Calculated properties

With PBE0-D3(BJ)/SMD//B3LYP-D4, we obtain for the aqueous reaction in which the HO$_2$⁻ anion oxidizes the germanium–silicon bond of the SiGe model cluster GeH$_2$(SiH$_3$)-SiH$_3$ (1 further explicit water, etchant at 1 mol/L, an alternative to the lowest path found, multistep oxidation) (remark: this method missed its lab check; rough, as a constrained structure stands in for a saddle; with so few waters the separated reactants lie too high, so the etchant seems too reactive; ωB97M-V's barriers for Ge and SiGe are far above those from measured etch rates) a Gibbs free energy barrier at 25 °C (largest rise from the reactants or any preceding minimum) of 35.8 kJ/mol. Calculations on an In atom (bonded to 6 O; 3.78 Å from the defect) at an O vacancy holding one H (charge +1; as H on metal; the missing O was bonded to 1 In, 2 Ga and 1 Zn; nearest metals Ga at 1.8 Å, In at 2.0 Å, Ga at 2.5 Å, Zn at 2.6 Å and Ga at 3.7 Å) in amorphous mixed oxide of indium, gallium and zinc in the atomic proportions 1:2:1 with r2SCAN (remark: such values missed their lab check, which had only other elements; a learned potential made the glass) yield a C_Q(¹¹⁵In) of -411 MHz and an electric field gradient asymmetry parameter of 0.54. With HSE06 on r²SCAN geometries, we obtain for a Zn atom (bonded to 4 O; 3.57 Å from the defect) at an O vacancy holding one H (charge +1; as H on metal; the missing O was bonded to 1 In and 2 Zn; nearest metals Zn at 1.5 Å, Zn at 1.6 Å, In at 2.5 Å, Ga at 2.9 Å and Zn at 3.4 Å) in low-density non-crystalline InGaZnO$_4$ (mass density 5.53 g/cm³) (remark: such values missed their lab check; a learned potential made the glass) a zinc-67 quadrupolar coupling C_Q of 25.9 MHz. Calculations on the gas-phase dissociative electron attachment e⁻ + HC3N → CHCC⁻ + N (parent molecule: cyanoacetylene) with CCSD(T)//ωB97X-D3(BJ) (remark: not checked against measurements; a ground state's spin is unsure) yield a thermodynamic threshold energy at 0 K of 6.48 eV. Calculations on CH$_3$NHCH$_2$ on Ir(111) with RPBE//rev-vdW-DF2 (remark: the same calculation in rev-vdW-DF2 missed its lab check) yield a formation energy w.r.t. CH$_4$(g) + NH$_3$(g) + H$_2$(g) of 1.90 eV. Calculations on the splitting of the Ge-Ge bond by HF under aqueous conditions in the GeH(GeH$_3$)$_2$-GeH$_3$ cluster representing germanium (3 additional explicit water molecules, 1 M etchant, direct pathway without adduct formation) with ωB97M-V/C-PCM//B3LYP-D4 (remark: this method missed its lab check; ωB97M-V's barriers for Ge and SiGe are far above those from measured etch rates) yield a Gibbs free energy barrier at 25 °C (largest rise from the reactants or any preceding minimum) of 178.5 kJ/mol and a decadic logarithm of the Eyring–Polanyi rate per bond in s⁻¹ at 25 °C with etchant at 1 mol dm⁻³ of -18.5. Calculations on antiparallel bilayer HfS$_2$ sliding from AbC AcB to AbC BaC stacking (biaxial strain ε = -2%, site order: bottom to top, uppercase = anion) with rev-vdW-DF2 (remark: not checked against measurements; sensitive to the choice of valence shells) yield a γ$_{DW}$ (shear, Frenkel-Kontorova) of 0.668 eV/nm, a Frenkel-Kontorova tensile soliton energy of 1.060 eV/nm and a tensile domain wall width (Frenkel-Kontorova model) of 7.73 nm. With HSE06, we obtain for the (N$_\text{O}$ + v$_\text{Mg}$) complex in B1 MgO (charge -2, spin 1/2, about C4v symmetry, nucleus: Mg with 5 O at 2.07 to 2.11 Å and 1 N at 2.10 Å, 2.1 Å from the atom with the most spin) an e²qQ/h for ²⁵Mg of 1.03 MHz, an asymmetry parameter η of 0.00, a spin density integrated over the atom's Voronoi cell of 0.057 electrons, an integrated s spin density inside the atomic PAW sphere of 0.008 electrons, an integrated p spin density inside the atomic PAW sphere of 0.013 electrons and an atomic d spin population ρ$_d$ (PAW sphere) of 0.007 electrons. With transition-state theory with Eckart tunneling on PBE0-D3(BJ)//ωB97X-D3(BJ), we obtain for the gas-phase protolysis MoOCl4 + N2H4 → MoO(NH2NH)Cl3 + HCl (remark: the same calculation in ωB97M-V missed its lab check on rates; overstated, as the saddle lies below the reactants) a log₁₀ of the rate coefficient in cm³ molecule⁻¹ s⁻¹ at 100 °C in the high-pressure limit of -10.5, a log₁₀ of the rate coefficient in cm³ molecule⁻¹ s⁻¹ at 200 °C in the high-pressure limit of -11.4, a log₁₀ of the rate coefficient in cm³ molecule⁻¹ s⁻¹ at 300 °C in the high-pressure limit of -11.9 and a log₁₀ of the rate coefficient in cm³ molecule⁻¹ s⁻¹ at 400 °C in the high-pressure limit of -12.3. With transition-state theory on r²SCAN+rVV10, we obtain for the reaction TaCl5 → TaCl4* + Cl* at a full inhibitor layer of (dimethylamino)trimethylsilane (bound by SiMe3(NMe2) → SiC5H14N* + ½ H2; 2.0 per nm²) on clean (110) surface of tungsten (A = 1.48 nm², P = 10 Pa) (remark: not checked against measurements; from a constrained structure, not a true saddle; the inhibitors move aside, over an unknown barrier; the top may be a constrained point on the way into the layer; with estimated vibrations) a log10 of the net turnover frequency in s⁻¹ at 250 °C, neglecting competing reactions of 4.0, a log10 of the net turnover frequency in s⁻¹ at 400 °C, neglecting competing reactions of 3.4 and a log10 of the net turnover frequency in s⁻¹ at 550 °C, neglecting competing reactions of 2.8. Calculations on gaseous ScCp2Br with PBE0-D3(BJ) yield a permanent dipole moment of 3.79 D, an E$_{HOMO}$ of -6.45 eV, a calculated HOMO/LUMO gap, ΔE$_H$-L of 4.62 eV, a zero point energy of 446.0 kJ/mol, a S°(298 K) of 453 J/(mol K) and a strongest IR band position (harmonic) of 815 cm^-1. Calculations on a stack of α-In2Se3 (fourfold side down), α-In2Se3 (fourfold side up) and α-In2Se3 (fourfold side down) (bottom to top) in AbBcA CbAaC BcCaB stacking (sites labeled bottom to top, uppercase for anions and lowercase for cations) with rev-vdW-DF2 (remark: not checked against measurements) yield a lattice constant a (taken from the isolated layer and kept fixed) of 4.057 Å, an interlayer E$_{bind}$ (per interface) of 16.49 meV Å⁻², a change in electrostatic potential from the bottom vacuum to the top vacuum of -1186.3 mV and a 2D polarization P$_z$ (+z upward, normal to the layers) of -10.504 pC/m.